Calculated properties

| Formula | System | Method | Remark | Result |
|---|---|---|---|---|
| hydroxylated (101) face of α-cristobalite SiO2 with 4.9 OH nm⁻² present as single silanols | band of the symmetric Si-C stretch of CH3 bonded to Si (mixed with the symmetric Si-O stretch of O bonded to two Si; one mode per cell) at the reacting site before the step O-SiMe3* + Si2Cl6 → O-Si(SiCl3)Cl2* + SiMe3Cl (earlier: SiMe3(NMe2) binds at O-H and loses NMe2 as HNMe2; SiCl3 = trichlorosilyl), lateral cell size 1.6 nm² | rev-vdW-DF2 | not checked against measurements; less sure, as it couples to atoms that were held | IR intensity per cell with the field normal to the surface 4.5 km/mol |
| the aqueous cleavage of the Si-N bond of Si(OH)3-NHSiH3 (a cluster model of silicon nitride) by HF | no further explicit waters, etchant at 1 mol/L, associative path | LC-ωPBE-D3(BJ)/SMD//B3LYP-D4 | this method missed its lab check | ΔG_RC relative to isolated reactants (T = 25 °C) 5.1 kJ mol⁻¹; ΔG‡(TS1) vs. separated reactants (Si–F formation + H transfer, 25 °C) 49.3 kJ mol⁻¹; ΔG(INT) vs. separated reactants (adduct, 25 °C) -40.3 kJ mol⁻¹; Gibbs free energy of TS2 (Si–N bond cleavage) relative to the separated reactants at 25 °C -24.1 kJ mol⁻¹; G(product complex) − G(separated reactants) at 25 °C -55.0 kJ mol⁻¹ |